Calculated properties

## SnGeSe2 (Pmc21), scheme: MBD-FI, parts: layers
HSE06+TS (on r2SCAN+rVV10's structures) results
exfoliation energy in HSE06+TS: 33.1 meV/Å²

## PaTaO5 (C2/c)
DFT-r2SCAN results
density: 8.22 g/cm³
energy above competing phases: -10 meV/atom
cohesive energy: 7.53 eV/atom

## anilite Cu7S4
DFT-r2SCAN results
net moment: 0.00 μB per atom

## MgCd2Se3 (Imm2)
DD-r2SCANH with spin-orbit coupling results
calculated band gap: 2.60 eV

## cubic YSc3O6 (Ia-3), (1 1 1) surface plane
DFT-r2SCAN results
ionization potential: 6.08 eV

## orthorhombic Sr2MnAs2 (Ibam)
DFT-r2SCAN results
remark: another defect is cheaper
energy of the cheapest swap of two unlike atoms: 3.37 eV

## monoclinic Ta2NbSe2S4 (Cm)
r2SCAN+D4 results
density: 6.52 g/cm³
energy above competing phases: 10 meV/atom
states at Fermi level: 0.20 per eV per atom

## trigonal Rb3Bi2I6Br3 (P-3m1)
DFT-HSE06 results
calculated band gap: 2.50 eV

## monoclinic BiSc3S6 (C2/c)
r2SCAN+rVV10 results
electrons' distance to the next band at their edge: 0.68 eV
holes' least distance to the next band, among the states near their edge: 0.18 eV
hole mass in the lightest direction: 0.47 mₑ
hole mass in the heaviest direction: 3.20 mₑ
distance from the holes' edge to the other spin's: 0.00 eV
holes' distance to the next band at their edge: 0.42 eV

## cubic Ta4Mo3Ir (Im-3m)
DFT-PBEsol results
energy of formation: -0.34 eV per atom

## rhombohedral RbYS2 (R-3m)
DFT-r2SCAN results
energy of formation: -2.16 eV per atom

## orthorhombic Zr15TaO32 (I222), (1 1 2) surface plane
DFT-r2SCAN results
remark: may be polar
surface energy: 1.25 J/m²